Calculations on an O atom (bonded to 1 In and 3 Zn; 2.87 Å from the defect) at interstitial H (charge -1; as H on metal; nearest metals Zn at 1.6 Å, In at 1.8 Å, Ga at 2.5 Å, Zn at 3.0 Å and In at 3.2 Å) in amorphous InGaZnO4 (cooled at 270 K/ps) with LAK on r2SCAN geometries (remark: such values missed their lab check; a learned potential made the glass; usually not the lowest form at this charge) yield a NQCC C_Q for ¹⁷O of 1.24 MHz.